Formula, Space group, Case, Functional, Remark, Result
KRh2P2, I4/mmm, r2SCAN structure, LAK + Boltzmann transport with a constant relaxation time, "the same calculation in r2SCAN missed its lab check on Hall coefficients for a constant mean free path; a component's sign depends on the scattering that is assumed; so anisotropic that a polycrystal's value can lie far from the mean; numerically unsure, as it hardly conducts in one direction", "ordinary Hall coefficient R_0 at 295 K in a weak field parallel to a (negative for electron-like carriers) 1.85 ×10⁻¹⁰ m³/C; low-field ordinary Hall coefficient R_H at 295 K for B ∥ c -5.08 ×10⁻¹⁰ m³/C; orientation-averaged normal Hall coefficient at 295 K (low field, negative for n-type conduction) -0.458 ×10⁻¹⁰ m³/C"
gas-phase reaction [BH2Br]2 → 2 BH2Br, -, -, ωB97M-V//PBE0-D3(BJ), not checked against measurements, enthalpy of dissociation at 298 K 91.4 kJ/mol; Gibbs free energy change of the reaction at 298 K and 1 bar 41 kJ/mol; Gibbs free energy change of the reaction at 500 K and 1 bar 5 kJ/mol; Gibbs free energy change of the reaction at 700 K and 1 bar -30 kJ/mol
amorphous SiO2 with 4.1 OH per nm², -, "etch step (*O)3SiF + COF2(g) → (*O)2SiF2 + *OCOF (COF2 breaking the Si-O back bond), at the Si that starts bonded to F at 1.58, O at 1.60, O at 1.61 and O at 1.63 Å, whose 1.63 Å bond breaks, 1.45 nm² cell", r²SCAN+rVV10, "one patch of a glass that a learned potential made; one site of one small amorphous model; the reference surface relaxed to a lower form; the surface is metastable, as it has a lower form; charges from the smooth valence density", "combined Bader charge at the saddle point of the atoms originally in the gas phase -0.28 e; Σq_Bader (gas-derived atoms, products adsorbed) -0.30 e"
Ta-doped W(100) (one substitutional Ta in the topmost layer), -, -, r²SCAN+rVV10 on rescaled rev-vdW-DF2 geometries, "the same calculation in rev-vdW-DF2 missed its lab check on pure metals; a whole plane shifted sideways, so it may depend on the slab's size", reaction energy ΔE for host + Ta(s) → Ta-substituted host + W(s) -0.76 eV; energy change on moving the impurity to this site from an equivalent site 4.6 Å below the surface -0.46 eV
low-density non-crystalline InGaZnO4 (mass density 4.75 g/cm³), -, "Ga atom (bonded to 4 O; 3.71 Å from the defect) at interstitial H (charge -1; as H on metal; nearest metals In at 1.7 Å, Zn at 3.2 Å, Ga at 3.4 Å, Ga at 3.7 Å and Zn at 3.8 Å)", DFT (r2SCAN), such values missed their lab check; a learned potential made the glass; usually not the lowest form at this charge, C_Q(⁷¹Ga) 23.5 MHz; quadrupolar asymmetry parameter η_Q 0.31
"Si(100)-(2×1), with one H on each dimer atom", -, "Hf atom (in C3H9HfO3; bonded to 3 O, and to Si of the surface) of the adsorbed product of the step Si-H* + Hf(OMe)4 → Si-Hf(OMe)3* + MeOH, coverage 0.85 per nm²", PBEsol ΔSCF on r²SCAN+rVV10 geometries, "not checked against measurements; the product may have lower forms; less sure, as electrons probably drifted into a level that the hole pulls down; less sure for a transition metal in a compound", core-level Hf 4f7/2 binding-energy shift (relative to Hf bonded to 4 O in gaseous Hf(OMe)4) -0.65 eV
BH3 on the (321) surface of molybdenum, -, -, r²SCAN+rVV10//rev-vdW-DF2, the same calculation in rev-vdW-DF2 missed its lab check on binding energies, adsorption free energy in the harmonic approximation at 200 °C and 10 Pa -1.99 eV; adsorption free energy in the harmonic approximation at 300 °C and 10 Pa -1.74 eV; adsorption free energy in the harmonic approximation at 400 °C and 10 Pa -1.50 eV
the reaction CoH(PF3)4* → CoH(PF3)3* + PF3* on Co/Si-terminated CoSi(100), -, -, optB88-vdW//rev-vdW-DF2, this method puts whole depositions too far uphill, "reaction energy E_rxn, non-interacting separate adsorbates -2.43 eV"
"H-transfer step from adsorbed BH2 to the Rh(211) surface, BH2* → BH* + H*", -, -, r²SCAN+rVV10//rev-vdW-DF2, not checked against measurements; the slab's lower magnetic state isn't used, "reaction energy E_rxn, non-interacting separate adsorbates -0.53 eV"
"hydroxylated β-Ga2O3(010), with 5.8 terminal OH and 5.8 bridging OH per nm²", -, "reaction O-GaMe2* + N2O → O-GaMe(OMe)* + N2 (oxidant's insertion; following O-H* + GaMe3 → O-GaMe2* + CH4; the grafted Ga is bonded to one O and one OH of the surface), 1.37 nm² cell", transition-state theory on r²SCAN+rVV10, not checked against measurements, "log₁₀ of the first-order rate constant for reaction from the adsorbed state, in s⁻¹, at 300 °C -5.2; log₁₀ of the first-order rate constant for reaction from the adsorbed state, in s⁻¹, at 400 °C -2.5"
amorphous oxide of In and Zn in the atomic ratio 1:2, -, "O atom (bonded to 3 Zn; 1.53 Å from the defect) at interstitial H (charge +1; as a hydroxyl; nearest metals Zn at 2.3 Å, Zn at 2.4 Å, In at 2.4 Å, Zn at 2.4 Å and In at 2.8 Å)", HSE06 on r²SCAN geometries, such values missed their lab check; a learned potential made the glass, ¹⁷O quadrupole coupling constant (C_Q) 3.53 MHz
"stepped 4H-SiC(0001) surface with bilayer steps, H-terminated except at the reaction site", -, "reaction Si2H6(g) → SiH3* + SiH3* (dissociative adsorption) at two neighbouring atoms of a step's edge (bare C and bare C), 2.62 nm² cell", ωB97M-V//r²SCAN+rVV10, not checked against measurements, reaction energy from separated reactants to product -4.15 eV
monoclinic zirconium oxide, P2_1/c, "nitrogen at the oxygen position (NO), charge 0, spin 1/2, on the O site with 3 Zr at a mean 2.09 Å, about C1 symmetry, nucleus: N with 3 Zr at 2.12 to 2.20 Å, part of the defect and with the most spin", hybrid DFT (HSE06), this charge is never the stable one, p-orbital spin population in the atom's PAW sphere 0.511 electrons
pristine m-WO3(001), -, "ordered monolayer of the thiol C4H10S (R-SH → RS* + H*, R = butyl, H* on a surface anion)", BEEF-vdW on rev-vdW-DF2 geometries, "not checked against measurements; a small difference, which magnifies errors; at one density or more, protons moved, so the layer isn't quite the equation's product", differential reaction energy per molecule from 1.84 to 3.69 molecules/nm² (negative = favorable) -0.9 eV
orthorhombic SrMgPt, Pnma, "r2SCAN structure, axes b < a < c", hybrid DFT (HSE06), -, "a-axis ρ₀λ figure of merit in the constant-mean-free-path approximation 24.2 ×10⁻¹⁶ Ω m²; ρλ along the b axis at constant λ 18.5 ×10⁻¹⁶ Ω m²; c-axis ρ₀λ figure of merit in the constant-mean-free-path approximation 25.1 ×10⁻¹⁶ Ω m²; resistivity scaling figure of merit ρλ (constant-λ approximation, from orientation-averaged σ) 22.2 ×10⁻¹⁶ Ω m²"
(100) 180° domain wall in orthorhombic Pca21 HfO2, -, with the tetragonal pattern reversed and the polar layers in register, HSE06 on r²SCAN+rVV10 geometries, not checked against measurements, "σ_DW 317.5 mJ/m²; barrier for the whole domain wall to move one step, with oxygen crossing the cation plane 31.5 mJ/m²"
the second transition state in the aqueous cleavage of the Ga-N bond of Ga(OH)2(H2O)-NH2 (a cluster model of GaN) by H3PO4, -, "3 further explicit waters, etchant at 1 mol/L, a path on which the metal first binds the new group; at this point: Ga-N breaks", B3LYP-D4/C-PCM, -, Ga–N(leaving group) distance 2.948 Å; unsigned wavenumber of the imaginary mode 146 cm⁻¹
interstitial H near the interface of Al2O3 on GaN(0001), -, "3.7 Å into the amorphous Al2O3 from interface 1, the Ga face, (0001), of GaN against Al2O3, bonded to 1 O at charge +1, bonded to 2 Al at charge -1", hybrid DFT (HSE06), one site in one model; a metastable level; this method missed its lab check, thermodynamic charge transition level ε(0/-1) referenced to the GaN valence band maximum 0.97 eV; (0/-1) charge transition level below the CBM of GaN 2.24 eV; 0/-1 trap level above the valence band edge of amorphous Al2O3 1.79 eV; depth of the (0/-1) defect level below the conduction band edge of amorphous Al2O3 3.65 eV
gas-phase reaction MoCp(CO)2(NO) → MoCp(CO)2 + NO, -, -, a collision-limit estimate on r²SCAN-D4//PBE0-D3(BJ) with Lindemann falloff, not checked against measurements; a ground state's spin is unsure, "upper bound on the rate constant as log10(k/s⁻¹), 300 °C, 100 Pa N2 -14.7"
hexagonal Ru (ruthenium metal), P6_3/mmc, germanium on the ruthenium sublattice at the γ_us configuration for (10-10) slip by 1/3[-12-10], DFT (r2SCAN), not checked against measurements, "segregation energy at the site closest to the fault plane (negative = bound) -0.449 eV; minimum segregation energy among sites near the fault, negative if attractive -0.730 eV"
anatase TiO2 with 1 Be for Ti and 2 Ta for Ti in 16 formula units, -, "lowest arrangement found, stress-free, space group P1, the ideal anatase cell's axes a ≤ b", DFT-PBEsol, not checked against measurements, "cell length a 3.793 Å; b lattice parameter 3.794 Å; length of lattice vector c 9.550 Å; V_f.u. 34.36 Å3; largest deviation of α, β or γ from 90° 0.2 °"
unsupported (010) nanosheet of 12 cation layers taken from the θ polymorph of Al2O3 (C2/m), -, "indexed on a 11.8 × 2.9 × 5.6 Å cell, bare", r²SCAN+rVV10, not checked against measurements, cation layer 1 effective coordination number (layers numbered from the higher-vacuum-level side) 3.6; cation layer 2 effective coordination number (layers numbered from the higher-vacuum-level side) 4.2; cation layer 3 effective coordination number (layers numbered from the higher-vacuum-level side) 4.8; cation layer 4 effective coordination number (layers numbered from the higher-vacuum-level side) 4.9; cation layer 5 effective coordination number (layers numbered from the higher-vacuum-level side) 4.9; cation layer 6 effective coordination number (layers numbered from the higher-vacuum-level side) 4.9
the gas-phase reaction TaCl(OiPr)4 → Ta(OiPr)4 + Cl, -, -, a collision-limit estimate on ωB97M(2)//PBE0-D3(BJ), not checked against measurements, log10 of an upper bound on the high-pressure rate constant in s⁻¹ at 200 °C -34.3; log10 of an upper bound on the high-pressure rate constant in s⁻¹ at 300 °C -25.3; log10 of an upper bound on the high-pressure rate constant in s⁻¹ at 400 °C -19.1
missing oxygen atom in amorphous In-Ga oxide with an In-to-Ga atomic ratio of 1:2, -, -, DFT (r2SCAN), "a learned potential made the glass; not checked against measurements; the RPA puts such levels lower in energy; some of its traps are shallow in r2SCAN, and may ionise in a larger cell", "σ of ε(+2/0) over sites 0.48 eV; standard deviation of the (+2/0) charge transition level over sites, after any downhill hop in each charge state 0.40 eV; standard deviation over sites of the +2/0 transition level, both charges at one site 0.40 eV"
intermediate of the gas-phase ligand exchange Pt(CH3)3Cp + AlH3 → PtH(CH3)2Cp + AlH2(CH3), -, "singlet, with both the old and the new bonds", ωB97X-D3(BJ), -, Al–C distance (bond formed in the reaction) 2.10 Å; Mayer bond order (MBO) of the Al–C bond created during the reaction 0.65
H-terminated GaN(0001) apart from the reaction site, -, "reaction CH3* + H* → CH2* + H2(g) (elimination from an adsorbed fragment; the group's H leaves with the other site's H) at two neighbouring top atoms (Ga-CH3 and Ga-H), H on three top atoms in four, 1.05 nm² cell", ωB97M-V//r²SCAN+rVV10, not checked against measurements, "reaction energy with products at infinite separation 2.07 eV; overall reaction energy to separated products, best site found 1.94 eV; reaction energy with products still adsorbed 1.91 eV; desorption energy E_des (gaseous product) 0.15 eV"
gas-phase reaction Sb(OMe)3 → SbH(OMe)2 + HCHO, -, -, CCSD(T)//PBE0-D3(BJ), not checked against measurements, ΔH‡_298K for a single step 197.0 kJ/mol
ClF3 adsorbed on fluorinated rutile TiO2(110) with 5.2 terminal and 5.2 bridging F per nm², -, "coverage 0.87 per nm², intact", r²SCAN+rVV10, "the surface is metastable, as it has a lower form", Bader net charge on the adsorbed molecule or its fragments -0.01 e; shift in the local vacuum level above the surface upon adsorption 0.19 eV
Zn/Ti co-substituted wurtzite Al0.67Sc0.33N with cation-site fractions of 8.33% Zn and 8.33% Ti, -, "stress-free, one quasi-random Al24Sc16Ti4Zn4N48 cell", DFT (LDA), not checked against measurements, a-axis lattice parameter 3.301 Å; unit-cell dimension along the c axis 4.812 Å
reaction CH3NH2* → CH3NH* + H* on Si-terminated ZrSi2(021) (axes c < a < b), -, -, rev-vdW-DF2, this method missed its lab check, activation barrier relative to the adsorbed reactant 0.69 eV; transition-state energy relative to the gas-phase reactant -0.38 eV
"SiO2 (amorphous, Si:OH = 6:1, model formula Si36O75H6)", -, "reaction Si-O + H2O → Si-OH + H-O of one molecule with one Si-O bond, at one 1.62 Å bond picked as typical, with the attacked Si bonded to 4 O, and the leaving O to 2 Si at an angle of 131° to the bond", r²SCAN+rVV10, not checked against measurements; the glass is a bond-switching model, energy of the molecular precursor state relative to the gas-phase molecule plus the empty glass -0.29 eV
gas-phase ion-pair formation e⁻ + GaMe(NH2)2 → GaMe(NH2)⁺ + NH2⁻ + e⁻, -, -, PBE0-D3(BJ)//ωB97X-D3(BJ), not checked against measurements, thermochemical threshold at 0 K 9.47 eV